Meep, on r²SCAN run on Al finished: dense-line contrast of the mask = 93.9 %, mask's best-focus shift between two pitches = 19.2 nm
Boltzmann equation in the hybrid HSE06 run on CrTaO4 (P2/m), temperature: 300 (remark: without scattering by spins) finished: direction-averaged lattice thermal conductivity κ_lat at room temperature from the HSE06 phonon BTE = 16.61 W m⁻¹ K⁻¹, HSE06 Boltzmann-transport lattice thermal conductivity κl along the poorest-conducting direction at room temperature = 7.70 W m⁻¹ K⁻¹, lattice thermal conductivity anisotropy ratio κ_max/κ_min at room temperature (BTE, HSE06) = 4.41
r²SCAN+rVV10 run on BiAsO4 (P2_1/m) finished: static dielectric constant ε0 = 21.9
HSEsol run on Ge2Si (P4_32_12) finished: calculated minimum direct band gap = 1.48 eV, bandgap calculated with spin–orbit coupling (SOC) = 1.38 eV, crystallographic density Dx = 4.97 g cm⁻³, formation energy ΔEcp relative to the most competing phases = 161 meV per atom